First-principles data

[DFT (r2SCAN)] Al5MgPt2 (space group #71): interband imaginary permittivity ε″ at 3 eV = 12, interband imaginary permittivity ε″ at 5 eV = 7.4